[HSE] trigonal Fe2CaBa3O9 in P-3m1 (remark: not the ground state): volume per atom = 13.1 A^3/atom
[HSE06+D3(BJ)] rhombohedral GaIn3Se3S in R3m: formation energy = -0.62 eV per atom
[r²SCAN] triclinic AlInHg2I4 in P1: mh* (harmonic average over directions) = 0.504 m0
[r²SCAN] CsAlS2 in C2/c: volume per atom = 31.3 A^3/atom